First-principles data

HSE06 at r2SCAN's lattice gives Al on the Hf site in ZrHfO₄ (Pc) (polar orthorhombic phase, Hf and Zr in alternate (001) planes, charge -1, C1 symmetry) a mean distance from Al to 3 O neighbours (for the defect's Al, 96-site cell, one k-point) of 1.928 Å.